Simulation summary

Formula & System & Functional & Remark & Result \\
\hline
freestanding (001)-oriented antipolar Pbca Hf₀.₅Zr₀.₅O₂ thin film with a thickness of 6 cation layers & indexed on a 10.0 × 5.2 × 5.1 Å cell, Hf and Zr in alternate planes, bare, doped with 2 La for Hf and 1 O vacancy per 53 Å² cell, dopants in the outermost cation layer & PBEsol on r2SCAN+rVV10 geometries & not checked against measurements & solution energy (taking up hexagonal La2O3 and giving off monoclinic HfO2) -0.863 eV per La; change on doping in the vacuum-level step (face near the dopants minus far face) -1.31 eV \\
a free-standing (111) film of 6 cation layers cut from monoclinic (P21/c) HfO2 & bare, doped with 1 La for Hf and 1 interstitial H per 49 Å² cell, dopants in the second cation layer & PBEsol on r2SCAN+rVV10 geometries & not checked against measurements & solution energy (taking up hexagonal La2O3 and H2O and giving off monoclinic HfO2) -0.060 eV per La; change on doping in the vacuum-level step (face near the dopants minus far face) -0.27 eV \\
free-standing (101) slab of tetragonal (P42/nmc) ZrO₂ with 6 cation layers & indexed on a 3.6 × 3.6 × 5.2 Å cell, with 2 H2O taken up on each face, doped with 2 La for Zr and 1 O vacancy per 45 Å² cell, dopants in the outermost cation layer & r2SCAN+rVV10 & not checked against measurements; includes a lasting rearrangement of the host & solution energy (taking up hexagonal La2O3 and giving off monoclinic ZrO2) -0.579 eV per La \\